Task: estimate the HSE06 on r2SCAN geometries result for an In atom (bonded to 6 O; 3.09 Å from the defect) at interstitial H (charge -1; as a hydroxyl; nearest metals Zn at 2.6 Å, In at 2.8 Å, Ga at 2.9 Å, Ga at 2.9 Å and In at 3.1 Å) in amorphous InGaZnO4 of low density (5.53 g/cm³) (remark: such values missed their lab check, which had only other elements; a learned potential made the glass; it may ionize in a larger cell; metals trap two of the electrons, and in HSE06 such forms are almost never as stable as charge +1).
Answer: indium-115 quadrupolar coupling C_Q -156 MHz

Task: estimate the r2SCAN + T-matrix and Boltzmann transport result for W_B in c-BN (charge +1, 2 unpaired electrons, no free-carrier scattering, 1e20 defects/cm³, 300 K, relaxation-time approximation) (remark: this method missed its lab check on dopants that give free carriers; the defect's scattering is probably a little low; leaves out scattering by the defect's spin or reorientation).
Answer: phonon frequency at 50% thermal conductivity accumulation 13 THz and phonon MFP Λ at κ_cum/κ_L = 50% 82 nm

Q: What does r2SCAN with HSE06 band edges give for O on N's site in alpha-Si3N4 (P31c) (on the 6c site with 3 Si neighbours at a mean 1.73 Å) (remark: this method missed its lab check)?
A: The highest stable charge state is 1 e and the minimum stable charge state is -1 e.

Q: What does LAK on r2SCAN geometries give for an O atom (neighbours Zn at 1.96 Å (which has 4 O), In at 2.04 Å (6 O), In at 2.23 Å (5 O); 2.63 Å from the defect) at interstitial H (charge -1; as H on metal; nearest metals In at 1.8 Å, In at 2.1 Å, Ga at 3.3 Å, Zn at 3.4 Å and In at 3.6 Å) in non-crystalline In–Ga–Zn oxide with [In]:[Ga]:[Zn] = 2:2:1 (remark: such values missed their lab check; a learned potential made the glass; usually not the lowest form at this charge)?
A: The ¹⁷O quadrupole coupling C_Q (eQV_zz/h) is 5.44 MHz and the η (EFG) is 0.66.

Q: What does PBE0-D3(BJ)//ωB97X-D3(BJ) give for the gas-phase dissociation BMe2(NCO) → BMe(NCO) + CH3 (remark: not checked against measurements)?
A: The energy required to break the bond at T = 0 K is 4.24 eV.

Task: estimate the r2SCAN on HSE06 geometries result for Mn on Hf's site in monoclinic HfO2 (P21/c) (charge -2, spin 5/2, about C1 symmetry, nucleus: O with 2 Hf at 1.98 to 1.99 Å and 1 Mn at 2.24 Å, 2.24 Å from the atom with the most spin).
Answer: net spin within the atom's Voronoi cell 0.047 electrons

Task: estimate the PBEsol result for Mn at the Mo(110)/β-Si3N4(0001) coincidence interface (one solute atom per 1.05 nm², matched at 15:2 surface cells, rotated by 19.5°, Si3N4 strained by 3.6% and 1.5%) (remark: the same calculation in r2SCAN missed its lab check; an idealized interface, with no sites tried inside the Si3N4; the fracture surfaces are metastable).
Answer: Rice-Wang ΔW_sep per solute, solute retained on the cleaved Mo surface (< 0 embrittling) 0.34 eV

Q: What does r2SCAN give for one Cl atom replacing one O atom in amorphous In-Ga-Zn oxide (In:Ga:Zn atomic ratio 2:1:1) (at an O site originally bonded to Ga at 1.87 Å, Zn at 2.00 Å, In at 2.06 Å, Zn at 2.09 Å, Fermi level at the conduction band minimum, against ½Cl2 and ½O2) (remark: a learned potential made the glass; not checked against measurements; one site in one model; may include the glass's own relaxation)?
A: The defect formation energy E^f[X^q] for q = +1 is 2.17 eV.

Task: estimate the rev-vdW-DF2 on r2SCAN+rVV10 geometries result for a lone lithium (Li) atom on free-standing monolayer h-BN with an isolated B vacancy, lattice stretched 6% in both in-plane directions (remark: not checked against measurements; leaving the opening costs more).
Answer: ΔE‡ for passage through the sheet, relative to the landing site 0.61 eV

Task: estimate the r2SCAN-D4/SMD//B3LYP-D4 with 12 explicit outer waters result for the aqueous equilibrium [Ce(H2O)9]⁴⁺ + C2H4NO2⁻ ⇌ [Ce(C2H5NO2)(OH)(H2O)5]³⁺ + 3 H2O (ligand, in any protonation state: glycinate) (remark: the same calculation in ωB97M-V/SMD missed its lab check; the method's mean absolute error on like measurements is 1.9 log units).
Answer: decadic logarithm of the complexation constant at 25 °C 12.0

Q: What does ωB97X-D3(BJ) give for the reaction AlH(CH3)2(g) + Si2Cl6(g) → AlH(SiCl3)(CH3)(g) + SiCl3CH3(g)?
A: The Al–C bond distance (reacting bond, first reactant) is 1.95 angstrom, the Mayer's bond order for the reacting aluminum-carbon bond in the first-listed reactant is 1.06, the Hirshfeld atomic charge on aluminum in reactant 1 is 0.55 e, the d(Si–Si) of the reacting bond in the second reactant is 2.31 angstrom, the Mayer bond index of the reacting Si–Si bond of the second reactant is 0.90 and the Hirshfeld charge of the reacting Si atom in the second reactant is 0.24 e.

Q: What does r2SCAN give for a free-standing 1.09 nm diameter [111] nanowire of PtAl (P213) (54 atoms per repeat, as Al27Pt27) (remark: this method missed its lab check on elements' work functions; partly reconstructed from the ideal cut)?
A: The work function Φ is 4.44 eV.